| Compound | Symmetry | Theory | Calculated band gap [eV] | experiment |
|---|---|---|---|---|
| ordered Ge0.5Sn0.5O2 | #186 | r²SCAN | 2.9 | - |
| SnMoS4 | #187 | RPBE | 0.2 | - |
| ZnS | #194 | GGA-PBEsol | 1.6 | ZnS (zincblende, F-43m): band gap 3.68 eV (300 K) |
| In3Ga2As5 | R3m | TPSS | 0.0 | - |